First-principles data

Compound  Space group  Theory  Remark  Total energy relative to the hexagonal close-packed (A3) phase [meV per atom]
cubic Ru  Im-3m  LDA (VWN)  doubtful: it includes the strain energy of another functional's geometry  687.1